| Compound | Case | Method | Remark | Result |
|---|---|---|---|---|
| gaseous CH3F | name: fluoromethane | ωB97M-V without VV10//ωB97X-D3(BJ) | - | permanent dipole moment (PDM) 1.84 D; mean electronic polarisability at zero frequency 2.54 Å^3 |
| NH3 adsorbed on bare C54-TiSi2(001) | coverage 0.64 per nm², intact | RPBE | not checked against measurements; the thin slab distorts; the surface is metastable, as it has a lower form | adsorption energy E_ads (negative = exothermic) -0.85 eV |
| 2H-WS₂ | substitutional Gd impurity at the W site (Gd_W), best-case growth conditions for incorporation, μ_Gd = -6.14 eV and μ_W = -2.74 eV with the elemental standard states as zero | r²SCAN+rVV10 with HSE06 band edges | the defect may not keep this charge in a larger cell; the guest's 4f shell is frozen; not checked against measurements | E_form at the VBM (q = +1) 4.69 eV |
| reaction AlH3(N(CH3)3)* → AlH3* + N(CH3)3* on Al-terminated θ-CuAl2(001) precovered with 8.2 Cl per nm² | in-plane cell area 1.46 nm² | optB88-vdW//rev-vdW-DF2 | the same calculation in rev-vdW-DF2 missed its lab check on clean surfaces' barriers; the surface itself rearranges; no saddle, and the path may rise further | energy barrier of the proposed pathway from the adsorbed reactant 1.52 eV |
| diamond (C) | Pd at a substitutional site (Pd_C), q = +1, S = 1/2, no scattering by free electrons or holes | r²SCAN + T-matrix and Boltzmann transport | this method missed its lab check on dopants that give free carriers; leaves out scattering by the defect's spin or reorientation; rough, as its spin state depends on the k-points | critical defect concentration for a 10% drop in κ_L at 300 K 1.1e+18 cm^-3; critical defect concentration for a 50% drop in κ_L at 300 K 1.4e+19 cm^-3 |
| SiO₂/Si₀.₇₅Ge₀.₂₅(110) stack with the Si₀.₇₅Ge₀.₂₅ coherently strained to silicon | Si atom (bonded to 4 O at 1.58 to 1.74 Å; 2.3 Å from the defect's centre; 2.4 Å into the amorphous SiO2 from the interface) at interstitial H (charge +1; 1.3 Å into the amorphous SiO2 from the interface) in a stack | PBEsol ΔSCF on HSE06 geometries | atoms' shifts narrowly missed their lab check; one small model of the interface; the frozen core made Si's shifts 12% too large in test molecules | Si 2p BE shift vs. the same atom without the defect 1.13 eV; initial-state part of the defect-induced Si 2p BE shift (same atom, with vs. without the defect) 1.16 eV; final-state (screening) contribution to the Si 2p binding energy shift relative to the same atom in the defect-free structure -0.03 eV |
| bare Mo(110) | reaction [C5H4N]* + Hf(NMe2)4 → NMe2* + [C5H4N]Hf(NMe2)3* (Hf(NMe2)4 = tetrakis(dimethylamido)hafnium) at a full inhibitor layer of pyridine (bound by pyridine → C5H4N* + ½ H2; 4.6 per nm²), less one molecule per cell,, 1.54 nm² cell, gas at 10 Pa | transition-state theory on r²SCAN+rVV10 | not checked against measurements; from a constrained structure, not a true saddle; the product can fall back, so it assumes a further step that takes 1 s; with estimated vibrations | log10 of net reaction events per site per second at 150 °C, disregarding competing reactions -12.9; log10 of net reaction events per site per second at 250 °C, disregarding competing reactions -13.0; log10 of net reaction events per site per second at 350 °C, disregarding competing reactions -13.9 |
| CH3CCH adsorbed on Si-terminated MnP-type RhSi(011) (axes b < a < c) | - | optB88-vdW//rev-vdW-DF2 | the same calculation in rev-vdW-DF2 missed its lab check on binding energies | Gibbs free energy change on adsorption (harmonic) at 200 °C and 10 Pa -0.69 eV; Gibbs free energy change on adsorption (harmonic) at 300 °C and 10 Pa -0.42 eV; Gibbs free energy change on adsorption (harmonic) at 400 °C and 10 Pa -0.15 eV |
| a-SiO₂ slab with 4.1 surface OH per nm² | reaction O-[C4H12NSi]* + Ru(dmpd)2 → O-Ru(dmpd)* + [C4H12NSi]dmpd (Ru(dmpd)2 = bis(2,4-dimethylpentadienyl)ruthenium) at a full inhibitor layer of bis(dimethylamino)dimethylsilane (bound by SiMe2(NMe2)2 + H* → SiC4H12N* + C2H7N; 2.1 per nm²), A = 1.45 nm² per cell | rev-vdW-DF2//r²SCAN+rVV10 | not checked against measurements; a higher saddle may lie on the way; a spectator ligand has slipped on or left its metal; one patch of a glass that a learned potential made; the slab has a lower form | TS energy relative to separated reactants 3.86 eV; surface reaction barrier starting from the adsorbed state 4.68 eV |
| hexagonal wurtzite Al₀.₆₇Sc₀.₃₃N(0001) slab between the Si-terminated (111) surfaces of two NiSi₂ electrodes shorted together | 8 cation planes thick, ordered alloy with zigzag chains of the rarer cation, fluorite-type NiSi2 strained to fit the film, abrupt single-domain model, polarized from bottom to top, with one N moved from the film's outermost layer into the electrode at the top interface, one per 83 Å², neutral cell | r²SCAN+rVV10 | not checked against measurements | distance from the vacancy to the nearest Si atom after relaxation 2.47 angstrom; distance from the vacancy to the nearest Sc atom after relaxation 2.38 angstrom; distance from the vacancy to the nearest N atom after relaxation 2.94 angstrom; distance from the vacancy to the nearest Al atom after relaxation 2.05 angstrom; distance from the moved N to the nearest Si (after relaxation) 1.73 Å; distance from the moved N to the nearest Ni (after relaxation) 1.99 Å |
| an adlayer of CH3O on Ru(0001) | 1.02 nm² cell | r²SCAN+rVV10//rev-vdW-DF2 | - | mean energy of formation per adspecies at a surface density of 1.0 nm⁻², relative to CH₄(g), H₂O(g) and H₂(g) 0.32 eV; mean energy of formation per adspecies at a surface density of 2.0 nm⁻², relative to CH₄(g), H₂O(g) and H₂(g) 0.37 eV; mean energy of formation per adspecies at a surface density of 3.9 nm⁻², relative to CH₄(g), H₂O(g) and H₂(g) 0.45 eV; mean energy of formation per adspecies at a surface density of 5.9 nm⁻², relative to CH₄(g), H₂O(g) and H₂(g) 0.52 eV; mean energy of formation per adspecies at a surface density of 6.9 nm⁻², relative to CH₄(g), H₂O(g) and H₂(g) 0.54 eV; mean energy of formation per adspecies at a surface density of 7.9 nm⁻², relative to CH₄(g), H₂O(g) and H₂(g) 0.58 eV |
| clean W(110) surface | reaction MoOCl4 → MoOCl3* + Cl* at a full inhibitor layer of acetylacetone (enol) (bound by Hacac → C5H7O2* + ½ H2; 2.7 per nm²), less one molecule per cell,, A = 1.48 nm² per cell | r²SCAN+rVV10 | - | Bader charge of the reacting Mo atom at the transition state 1.35 e; Bader charge of the reacting Cl atom at the transition state -0.60 e |
| gas-phase ion-pair formation e⁻ + GaH(OEt) → Ga(OEt)⁺ + H⁻ + e⁻ | - | PBE0-D3(BJ)//ωB97X-D3(BJ) | not checked against measurements | thermodynamic threshold energy at 0 K 9.17 eV |
| wurtzite AlN with Ga on 8.33% of the cation sites and Gd on 8.33% of the cation sites | stress-free, one quasi-random Al40Ga4Gd4N48 cell | r²SCAN+rVV10 | not checked against measurements | cell length a 3.170 angstrom; lattice parameter c 5.066 angstrom |
| oxygen vacancy defect in an amorphous HfO₂ capacitor with top and bottom TaN(001) electrodes and 4.8 more oxygen atoms per nm² | in a-HfO₂, 9.6 Å from the outermost atomic plane of the electrode at interface 2, coordinated by 4 Hf, 8.0×10¹³ cm⁻² | r2SCAN | one site in one model; not checked against measurements | defect formation energy at the electrode Fermi level, referenced to O₂ molecules 6.06 eV; ΔE(O at this site + existing V_N in electrode → O on the N site), negative if downhill 4.15 eV; O transfer energy from this site to the nearer interface (negative = favourable) 3.20 eV |
| gas-phase dissociative electron attachment e⁻ + InH(NEt2) → In(NEt2)⁻ + H | - | ωB97M-V//ωB97X-D3(BJ) | not checked against measurements | thermodynamic threshold energy at 0 K 1.01 eV |